Computed values

formula & system & functional & remark & NQCC C_Q for ¹⁷O [MHz] \\
\hline
amorphous In-Ga oxide (In:Ga = 2:1) & O atom (bonded to 2 In and 1 Ga; 3.15 Å from the defect) at interstitial H (charge -1; as H on metal; nearest metals In at 1.9 Å, In at 1.9 Å, In at 2.8 Å, In at 3.0 Å and In at 3.3 Å) & HSE06 on r²SCAN geometries & such values missed their lab check; a learned potential made the glass; usually not the lowest form at this charge; includes a lasting rearrangement of the glass & 5.30 \\